Calculated properties

[HSE] monoclinic Ga2O3, Zn-Fe pair (Zn_Ga–Fe_Ga), charge +2, spin 3, on the Ga site with 4 O at a mean 1.84 Å and the Ga site with 6 O at a mean 2.00 Å, about C1 symmetry, nucleus: O with 3 Ga at 1.86 to 2.02 Å, 6.53 Å from the atom with the most spin (remark: the ground state is unsure): Np↑ − Np↓ in the atom's PAW sphere = 0.196 electrons
[HSE] θ-Al2O3 [No. 12], Si-Hf pair (Si_Al–Hf_Al), charge -1, spin 1/2, on the Al site with 4 O at a mean 1.77 Å and the Al site with 6 O at a mean 1.93 Å, about Cs symmetry, nucleus: O with 4 Al at 1.81 to 1.99 Å, 4.21 Å from the atom with the most spin, mean of 2 alike: Np↑ − Np↓ in the atom's PAW sphere = 0.007 electrons
[HSE] low quartz (SiO2), Zr-Zr pair (Zr_Si–Zr_Si), charge +1, spin 1/2, about C1 symmetry, nucleus: O with 1 Si at 1.62 Å and 1 Zr at 1.90 Å, 2.51 Å from the atom with the most spin: Np↑ − Np↓ in the atom's PAW sphere = 0.038 electrons
[HSE] monoclinic HfO2 [P21/c], Pd on Hf's site, charge -3, spin 1/2, about C1 symmetry, nucleus: O with 3 Hf at 2.11 to 2.16 Å and 1 Pd at 2.26 Å, 2.26 Å from the atom with the most spin: Np↑ − Np↓ in the atom's PAW sphere = 0.056 electrons
[HSE] monoclinic ZrO2 [P21/c], S on O's site, charge +3, spin 1/2, on the O site with 3 Zr at a mean 2.09 Å, about C1 symmetry, nucleus: O with 1 S at 1.64 Å and 3 Zr at 2.25 to 2.38 Å, 1.64 Å from the atom with the most spin (remark: this charge is never the stable one): Np↑ − Np↓ in the atom's PAW sphere = 0.084 electrons
[HSE] wurtzite AlN [P63mc], C on N's site next to C on N's site, charge +3, spin 1/2, about Cs symmetry, nucleus: N with 4 Al at 1.85 to 1.90 Å, 3.33 Å from the atom with the most spin: Np↑ − Np↓ in the atom's PAW sphere = 0.016 electrons
[HSE] c-BN, vacancy-O pair (V_B–O_N), charge -1, spin 1/2, about Cs symmetry, nucleus: N with 4 B at 1.56 to 1.59 Å, 2.44 Å from the atom with the most spin, mean of 2 alike: Np↑ − Np↓ in the atom's PAW sphere = 0.030 electrons